{"compound": "NaAg2HCl4", "space_group": "Fmm2", "method": "r²SCAN", "mean atoms-in-molecules (AIM) charge on Na [e]": 0.88, "mean atoms-in-molecules (AIM) charge on Ag [e]": 0.62, "mean atoms-in-molecules (AIM) charge on H [e]": 0.42, "mean atoms-in-molecules (AIM) charge on Cl [e]": -0.64}
{"compound": "Ba2MgF6", "space_group": "P21/c", "method": "r²SCAN", "mean atoms-in-molecules (AIM) charge on Ba [e]": 1.73, "mean atoms-in-molecules (AIM) charge on Mg [e]": 1.78, "mean atoms-in-molecules (AIM) charge on F [e]": -0.87}
{"compound": "orthorhombic BeHgS2", "space_group": "Pmn2_1, orthorhombic", "method": "r²SCAN", "mean atoms-in-molecules (AIM) charge on Hg [e]": 0.60, "mean atoms-in-molecules (AIM) charge on Be [e]": 1.68, "mean atoms-in-molecules (AIM) charge on S [e]": -1.14}
{"compound": "CaCuGe", "space_group": "Pnma", "method": "r²SCAN", "mean atoms-in-molecules (AIM) charge on Ca [e]": 1.36, "mean atoms-in-molecules (AIM) charge on Cu [e]": -0.42, "mean atoms-in-molecules (AIM) charge on Ge [e]": -0.94}
{"compound": "Hf2TiIr2In3", "space_group": "Amm2", "method": "r²SCAN", "mean atoms-in-molecules (AIM) charge on Hf [e]": 1.61, "mean atoms-in-molecules (AIM) charge on Ti [e]": 1.43, "mean atoms-in-molecules (AIM) charge on Ir [e]": -1.91, "mean atoms-in-molecules (AIM) charge on In [e]": -0.28}
{"compound": "monoclinic CaPdSn2", "space_group": "P2_1/m, monoclinic", "method": "r²SCAN", "mean atoms-in-molecules (AIM) charge on Ca [e]": 1.43, "mean atoms-in-molecules (AIM) charge on Pd [e]": -1.05, "mean atoms-in-molecules (AIM) charge on Sn [e]": -0.19}
{"compound": "monoclinic Ce2O6Rb3Sr", "space_group": "C2/m, monoclinic", "method": "r2SCAN+U", "mean atoms-in-molecules (AIM) charge on Rb [e]": 0.81, "mean atoms-in-molecules (AIM) charge on Sr [e]": 1.56, "mean atoms-in-molecules (AIM) charge on Ce [e]": 2.19, "mean atoms-in-molecules (AIM) charge on O [e]": -1.39}
{"compound": "Sr2Pd3Zn4Al", "space_group": "P-4m2", "method": "r²SCAN", "mean atoms-in-molecules (AIM) charge on Sr [e]": 1.39, "mean atoms-in-molecules (AIM) charge on Pd [e]": -0.98, "mean atoms-in-molecules (AIM) charge on Zn [e]": -0.14, "mean atoms-in-molecules (AIM) charge on Al [e]": 0.70}
{"compound": "monoclinic AlMo3O14Sr6", "space_group": "C2, monoclinic", "method": "r2SCAN+U", "mean atoms-in-molecules (AIM) charge on Sr [e]": 1.60, "mean atoms-in-molecules (AIM) charge on Al [e]": 2.59, "mean atoms-in-molecules (AIM) charge on Mo [e]": 2.40, "mean atoms-in-molecules (AIM) charge on O [e]": -1.39}
{"compound": "monoclinic PdS8Ti4", "space_group": "C2/m, monoclinic", "method": "r²SCAN", "mean atoms-in-molecules (AIM) charge on Pd [e]": 0.42, "mean atoms-in-molecules (AIM) charge on Ti [e]": 1.81, "mean atoms-in-molecules (AIM) charge on S [e]": -0.96}
{"compound": "hexagonal Ag3ScZn2", "space_group": "P6_3/mmc, hexagonal", "method": "r²SCAN", "mean atoms-in-molecules (AIM) charge on Sc [e]": 1.59, "mean atoms-in-molecules (AIM) charge on Ag [e]": -0.47, "mean atoms-in-molecules (AIM) charge on Zn [e]": -0.09}
{"compound": "rhombohedral Ga3InSn3", "space_group": "R-3, rhombohedral", "method": "r²SCAN", "mean atoms-in-molecules (AIM) charge on In [e]": 0.25, "mean atoms-in-molecules (AIM) charge on Ga [e]": -0.12, "mean atoms-in-molecules (AIM) charge on Sn [e]": 0.04}
{"compound": "monoclinic CdNa2O4Zn2", "space_group": "C2/m, monoclinic", "method": "r²SCAN", "mean atoms-in-molecules (AIM) charge on Na [e]": 0.87, "mean atoms-in-molecules (AIM) charge on Cd [e]": 1.22, "mean atoms-in-molecules (AIM) charge on Zn [e]": 1.18, "mean atoms-in-molecules (AIM) charge on O [e]": -1.33}
{"compound": "cubic Be3Se4Zn", "space_group": "P-43m, cubic", "method": "r²SCAN", "mean atoms-in-molecules (AIM) charge on Zn [e]": 0.80, "mean atoms-in-molecules (AIM) charge on Be [e]": 1.64, "mean atoms-in-molecules (AIM) charge on Se [e]": -1.43}
{"compound": "cubic Pd20Si6U3", "space_group": "Fm-3m, cubic", "method": "r²SCAN", "mean atoms-in-molecules (AIM) charge on U [e]": 1.72, "mean atoms-in-molecules (AIM) charge on Pd [e]": -0.51, "mean atoms-in-molecules (AIM) charge on Si [e]": 0.82}
{"compound": "monoclinic Ba6Cl2IP3", "space_group": "C2/m, monoclinic", "method": "r2SCAN+rVV10", "mean atoms-in-molecules (AIM) charge on Ba [e]": 1.37, "mean atoms-in-molecules (AIM) charge on P [e]": -1.89, "mean atoms-in-molecules (AIM) charge on I [e]": -0.81, "mean atoms-in-molecules (AIM) charge on Cl [e]": -0.88}
{"compound": "CrPt6Zn", "space_group": "P4/mmm", "method": "r²SCAN", "mean atoms-in-molecules (AIM) charge on Cr [e]": 1.21, "mean atoms-in-molecules (AIM) charge on Pt [e]": -0.33, "mean atoms-in-molecules (AIM) charge on Zn [e]": 0.79}
{"compound": "tetragonal Au8Ga", "space_group": "I4/mmm, tetragonal", "method": "r²SCAN", "mean atoms-in-molecules (AIM) charge on Au [e]": -0.09, "mean atoms-in-molecules (AIM) charge on Ga [e]": 0.76}
{"compound": "tetragonal CaIrP", "space_group": "I4_1md, tetragonal", "method": "r²SCAN", "mean atoms-in-molecules (AIM) charge on Ca [e]": 1.43, "mean atoms-in-molecules (AIM) charge on Ir [e]": -0.93, "mean atoms-in-molecules (AIM) charge on P [e]": -0.50}
{"compound": "tetragonal Ir4PtSc5", "space_group": "P4/mmm, tetragonal", "method": "r²SCAN", "mean atoms-in-molecules (AIM) charge on Sc [e]": 1.64, "mean atoms-in-molecules (AIM) charge on Ir [e]": -1.67, "mean atoms-in-molecules (AIM) charge on Pt [e]": -1.54}
{"compound": "La3Pd4Cu2", "space_group": "C2/m", "method": "r²SCAN", "mean atoms-in-molecules (AIM) charge on La [e]": 1.58, "mean atoms-in-molecules (AIM) charge on Pd [e]": -0.99, "mean atoms-in-molecules (AIM) charge on Cu [e]": -0.39}
{"compound": "monoclinic Sb6Y5Zr", "space_group": "C2/m, monoclinic", "method": "r2SCAN+rVV10", "mean atoms-in-molecules (AIM) charge on Y [e]": 1.71, "mean atoms-in-molecules (AIM) charge on Zr [e]": 1.62, "mean atoms-in-molecules (AIM) charge on Sb [e]": -1.70}
{"compound": "orthorhombic BCTa2", "space_group": "Cmcm, orthorhombic", "method": "r²SCAN", "mean atoms-in-molecules (AIM) charge on Ta [e]": 1.58, "mean atoms-in-molecules (AIM) charge on B [e]": -1.13, "mean atoms-in-molecules (AIM) charge on C [e]": -2.03}
{"compound": "monoclinic In2Pd2Pt3", "space_group": "C2/m, monoclinic", "method": "r²SCAN", "mean atoms-in-molecules (AIM) charge on Pd [e]": -0.24, "mean atoms-in-molecules (AIM) charge on Pt [e]": -0.46, "mean atoms-in-molecules (AIM) charge on In [e]": 0.92}
{"compound": "Pd2AuF6", "space_group": "C2/m", "method": "r2SCAN+rVV10", "mean atoms-in-molecules (AIM) charge on Pd [e]": 1.17, "mean atoms-in-molecules (AIM) charge on Au [e]": 1.18, "mean atoms-in-molecules (AIM) charge on F [e]": -0.59}
{"compound": "tetragonal BaLaMn2O5", "space_group": "P4/mmm, tetragonal", "method": "r2SCAN+U", "mean atoms-in-molecules (AIM) charge on Ba [e]": 1.57, "mean atoms-in-molecules (AIM) charge on La [e]": 2.11, "mean atoms-in-molecules (AIM) charge on Mn [e]": 1.57, "mean atoms-in-molecules (AIM) charge on O [e]": -1.36}
{"compound": "InGaN2", "space_group": "I-42d", "method": "r²SCAN", "mean atoms-in-molecules (AIM) charge on In [e]": 1.53, "mean atoms-in-molecules (AIM) charge on Ga [e]": 1.64, "mean atoms-in-molecules (AIM) charge on N [e]": -1.59}
{"compound": "monoclinic CsFeO4P", "space_group": "P2_1, monoclinic", "method": "r2SCAN+U", "mean atoms-in-molecules (AIM) charge on Cs [e]": 0.90, "mean atoms-in-molecules (AIM) charge on Fe [e]": 1.48, "mean atoms-in-molecules (AIM) charge on P [e]": 3.87, "mean atoms-in-molecules (AIM) charge on O [e]": -1.56}
{"compound": "orthorhombic BaGa4Rh", "space_group": "Pmma, orthorhombic", "method": "r²SCAN", "mean atoms-in-molecules (AIM) charge on Ba [e]": 1.21, "mean atoms-in-molecules (AIM) charge on Rh [e]": -1.09, "mean atoms-in-molecules (AIM) charge on Ga [e]": -0.03}
{"compound": "triclinic C22H18CuN2O18Yb2", "space_group": "P-1, triclinic", "method": "r2SCAN+rVV10", "mean atoms-in-molecules (AIM) charge on N [e]": -1.33, "mean atoms-in-molecules (AIM) charge on H [e]": 0.21, "mean atoms-in-molecules (AIM) charge on Yb [e]": 2.25, "mean atoms-in-molecules (AIM) charge on Cu [e]": 1.21, "mean atoms-in-molecules (AIM) charge on C [e]": 0.72, "mean atoms-in-molecules (AIM) charge on O [e]": -1.27}
{"compound": "monoclinic C6H16Br2GeP2", "space_group": "C2/c, monoclinic", "method": "r2SCAN+rVV10", "mean atoms-in-molecules (AIM) charge on Ge [e]": 0.67, "mean atoms-in-molecules (AIM) charge on C [e]": -0.69, "mean atoms-in-molecules (AIM) charge on P [e]": 1.78, "mean atoms-in-molecules (AIM) charge on H [e]": 0.08, "mean atoms-in-molecules (AIM) charge on Br [e]": -0.66}
{"compound": "monoclinic CNS2Y4", "space_group": "P2/m, monoclinic", "method": "r²SCAN", "mean atoms-in-molecules (AIM) charge on Y [e]": 1.85, "mean atoms-in-molecules (AIM) charge on C [e]": -2.33, "mean atoms-in-molecules (AIM) charge on N [e]": -2.02, "mean atoms-in-molecules (AIM) charge on S [e]": -1.52}